(0001)-oriented β-Si3N4 with surface concentrations of 6.0 × 10¹⁴ NH2/cm² and 6.0 × 10¹⁴ NH/cm², Zr atom (in C9H24N3Zr; bonded to 3 N, and to 2 N of the surface) of the adsorbed product of the step N-H* + Zr(NEtMe)4 → N-Zr(NEtMe)3* + HNEtMe, at a coverage of 0.67/nm² by r2SCAN+rVV10 (remark: the product may have lower forms) → shortest Zr-N bond distance 2.08 Å, maximum Zr–N bond length 2.12 Å, shortest Zr–N bond length to the surface 2.13 Å, distance from Zr to the farthest surface N atom bonded to it 2.72 Å, height above the topmost non-hydrogen atom of the adsorbate-free surface 1.6 Å